DFT results

orthorhombic TiSi2 (space group #70), C54 cell with b < a < c, fully relaxed shear deformation in the (011)[0-11] slip system
functional: r2SCAN meta-GGA
strain normal to the plane (at 21% shear strain): 3.1 %
strain normal to the plane (at 24.5% shear strain): 3.7 %
strain normal to the plane (at 26.2% shear strain): 4.1 %
strain normal to the plane (at 28% shear strain): 4.4 %

cubic Ge (space group #227), sheared along [-1-12] on (111), cell otherwise free to relax
functional: r2SCAN meta-GGA
strain normal to the plane (at 1.4% shear strain): 0.0 %
strain normal to the plane (at 3.5% shear strain): 0.0 %
strain normal to the plane (at 7% shear strain): 0.2 %
strain normal to the plane (at 10.5% shear strain): 0.4 %
strain normal to the plane (at 14% shear strain): 0.9 %
strain normal to the plane (at 17.5% shear strain): 1.4 %

hexagonal SiC (space group #186), 4H structure, (0001)[1-100] shear strain applied, other strain components free to relax
functional: r2SCAN meta-GGA
strain normal to the plane (at 1.4% shear strain): 0.0 %
strain normal to the plane (at 3.5% shear strain): 0.0 %
strain normal to the plane (at 7% shear strain): 0.1 %
strain normal to the plane (at 10.5% shear strain): 0.2 %
strain normal to the plane (at 14% shear strain): 0.3 %
strain normal to the plane (at 17.5% shear strain): 0.5 %

cubic GaAs (space group #216), sheared along [1-10] on (110), cell otherwise free to relax
functional: r2SCAN meta-GGA
strain normal to the plane (at 21% shear strain): -2.1 %
strain normal to the plane (at 24.5% shear strain): -2.9 %
strain normal to the plane (at 28% shear strain): -3.9 %
strain normal to the plane (at 31.5% shear strain): -5.0 %
strain normal to the plane (at 35% shear strain): -6.3 %
strain normal to the plane (at 38.5% shear strain): -7.5 %